DFT results

[r²SCAN+rVV10 with HSE06 band edges] tetragonal Pr2O2Te(103)/zinc-blende ZnTe(110) junction (remark: 4f levels left out): valence offset (film less substrate) = -0.375 eV, conduction offset (film less substrate) = -0.163 eV
[r²SCAN+rVV10 with HSE06 band edges] InSe(0001) [P-6m2]/cubic InP(111)A junction, coincidence cell 2: valence offset (film less substrate) = -0.700 eV, conduction offset (film less substrate) = -0.981 eV
[r²SCAN+rVV10 with HSE06 band edges] orthorhombic SiSe2(010)/cubic InAs(110) junction: valence offset (film less substrate) = -1.40 eV, conduction offset (film less substrate) = 0.963 eV
[r²SCAN+rVV10 with HSE06 band edges] orthorhombic Sn2S3(001)/cubic ZrO2(111) junction: valence offset (film less substrate) = 2.82 eV, conduction offset (film less substrate) = -0.951 eV
[r²SCAN+rVV10 with HSE06 band edges] zinc-blende AlSb(110)/tetragonal CuGaS2(110) junction: valence offset (film less substrate) = 0.570 eV, conduction offset (film less substrate) = -0.0597 eV
[r²SCAN+rVV10 with HSE06 band edges] zircon-type HfSiO4(110)/tetragonal MnF2(101) junction: valence offset (film less substrate) = -0.862 eV, conduction offset (film less substrate) = 1.61 eV
[r²SCAN+rVV10 with HSE06 band edges] ferroelectric orthorhombic HfO2(100)/cubic MnS(100) junction: valence offset (film less substrate) = -2.99 eV, conduction offset (film less substrate) = 0.227 eV
[r²SCAN+rVV10 with HSE06 band edges] F-43m CdSe(100) on Pnnm OsAs2(101): valence offset (film less substrate) = -0.757 eV, conduction offset (film less substrate) = -0.621 eV
[r²SCAN+rVV10 with HSE06 band edges] rhombohedral KHoS2(10-14)/monoclinic Nb2O5(100) junction (remark: 4f levels left out): valence offset (film less substrate) = 2.57 eV, conduction offset (film less substrate) = 1.64 eV
[r²SCAN+rVV10 with HSE06 band edges] cubic CsAu(110)/cubic RbAu(110) junction: valence offset (film less substrate) = -0.623 eV, conduction offset (film less substrate) = 0.267 eV
[r²SCAN+rVV10 with HSE06 band edges] trigonal MgAl2C2(0001)/rhombohedral Al4C3(0001) junction: valence offset (film less substrate) = 0.837 eV, conduction offset (film less substrate) = 1.22 eV
[r²SCAN+rVV10 with HSE06 band edges] rhombohedral NaErS2(0001)/orthorhombic Ag3PSe4(010) junction (remark: 4f levels left out): valence offset (film less substrate) = 0.913 eV, conduction offset (film less substrate) = 2.72 eV
[r²SCAN+rVV10 with HSE06 band edges] hexagonal SrIn2P2(0001)/β-BaB2O4(11-20) junction: valence offset (film less substrate) = 4.17 eV, conduction offset (film less substrate) = -1.55 eV
[r²SCAN+rVV10 with HSE06 band edges] tetragonal Rb2HgO2(110)/α-BiNbO4(010) junction: valence offset (film less substrate) = 0.243 eV, conduction offset (film less substrate) = -0.505 eV
[r²SCAN+rVV10 with HSE06 band edges] orthorhombic Sr2Nb2O7(010)/tetragonal CuInSe2(110) junction: valence offset (film less substrate) = -3.47 eV, conduction offset (film less substrate) = -0.160 eV
[r²SCAN+rVV10 with HSE06 band edges] Pnma BaCu2S2(001) on R-3c Al2O3(0001): valence offset (film less substrate) = 3.69 eV, conduction offset (film less substrate) = -2.48 eV